DFT results

[PBEsol0] tetragonal In2AlN3 (I-4m2): calculated band gap = 2.05 eV
[HSEsol] rutile titanium dioxide (P4_2/mnm): calculated band gap = 3.22 eV [measured: band gap = 3.0 eV (rutile, direct)]